First-principles data

Task: estimate the r²SCAN+U result for LiInMo3O8 (space group #156).
Answer: calculated band gap 2.22 eV

Task: estimate the r2SCAN meta-GGA result for Li2PdAu (space group #225).
Answer: formation energy -0.49 eV per atom

Q: What does r²SCAN+D4 give for AuAlSe2 (space group #72)?
A: The net magnetic moment is 0.00 μB per atom.

Q: What does r²SCAN+rVV10 give for LiCu5Be(BF4)F12 (space group #1)?
A: The bulk modulus is 59 GPa.

Q: What does DFT (PBEsol) give for Zr2PN (space group #194)?
A: The density is 6.40 g/cm³ and the states at Fermi level is 0.14 per eV per atom.

Task: estimate the DFT (PBEsol) result for Pd2As (space group C2/c).
Answer: net magnetic moment 0.00 μB per atom

Task: estimate the HSE06 hybrid DFT result for NbAs7O13 (space group #160).
Answer: calculated band gap 5.26 eV

Task: estimate the r2SCAN meta-GGA result for tin selenide (space group #12).
Answer: formation energy -0.44 eV per atom
In experiments on SnSe (Pnma), the formation enthalpy is -88.6 kJ/mol.

Q: What does DFT (PBEsol) give for BaSrB4C4 (space group #97) (temperature: 300)?
A: The lattice thermal conductivity in its best direction at 300 K by the Boltzmann equation in PBEsol is 23.03 W/(m K), the lattice thermal conductivity in PBEsol at 300 K in the worst direction is 7.89 W/(m K), the ratio of the lattice thermal conductivity in PBEsol at 300 K in the best direction to that in the worst is 2.9, the mean lattice thermal conductivity with one isotope of each element at 300 K by the Boltzmann equation in PBEsol is 19.83 W/(m K), the mean width of the phonons, as a share of their frequency, at 300 K by the Boltzmann equation in PBEsol is 1.1 % and the free path beyond which half of the heat is carried at 300 K by the Boltzmann equation in PBEsol is 20.1 nm.

Q: What does DFT (PBEsol) give for LiCa2CuSb4 (space group #115) (wavelength: 633, thickness: 10)?
A: The least plasma energy over polarisations is 2.92 eV, the width of the clear window above the lowest plasmon is 0.00 eV, the reflectance at 633 nm is 63 %, the plasmonic quality −ε1/ε2 at 633 nm is 1.20, the lightness L* is 75 and the redness a* is 9.

Q: What does r2SCAN meta-GGA give for LiNiZnSi (space group #216)?
A: The formation energy is -0.32 eV per atom.

Q: What does r²SCAN+rVV10 give for silver(II) oxide (space group #66)?
A: The least plasma energy over polarisations is 2.48 eV, the share of sunlight that a flat surface absorbs is 53 %, the plasmonic quality −ε1/ε2 at 633 nm is 0.00, the reflectance at 633 nm is 12 % and the contrast of the reflectance between polarisations at 633 nm is 19 points.